Calculated properties

Calculations on Au6Zn2Al (C2/m) with DFT (r2SCAN) yield a colour CIELAB (L*) of 86, a colour CIELAB (a*) of 0.00, a colour CIELAB (b*) of 5 and a colour CIELAB (C*) of 5. Calculations on La3Fe4CmO12 (Pm) with r²SCAN+U yield an electrons per atom (filled shells, Cm 6d) of 1.2, a band centre from the valence band top (filled shells, Cm 6d) of -3.07 eV, an electrons per atom (filled shells, Cm 5f) of 7.1, a band centre from the valence band top (filled shells, Cm 5f) of -1.03 eV, an electrons per atom (filled shells, O 2p) of 5.0 and a band centre from the valence band top (filled shells, O 2p) of -2.51 eV.